We ran DFT (PBEsol) on YScIn2N4 [C2/m] and found that its lowest zone-centre optic mode frequency (negative when imaginary) is 118.5 cm^-1, its average high-frequency dielectric constant is 9.064, its orientation-averaged phonon thermal conductivity at 300 K is 7.749 W/m-K, its isotropic average of the lattice thermal conductivity tensor at 300 K in the absence of isotopic disorder is 7.753 W/m-K and its long-wavelength index of refraction (isotropic average) is 3.011. When Ba4CaSe5 [R-3m] (lattice fixed to that of Ba4CaTe5) is calculated with MACE-MPA-0 (machine-learned potential), the lowest zone-centre optic mode frequency (negative when imaginary) is -26.24 cm^-1. We ran HSE06 hybrid DFT on A15 V3Ga [Pm-3n] (+3.6% shear strain between [110] and [001]) (remark: doubtful: the cell isn't fully relaxed) and found that its lowest zone-centre optic mode frequency (negative when imaginary) is -75.92 cm^-1. When Ag3BiTe4 [C2/m] is calculated with HSE06 hybrid DFT, the lowest zone-centre optic mode frequency (negative when imaginary) is -46.96 cm^-1.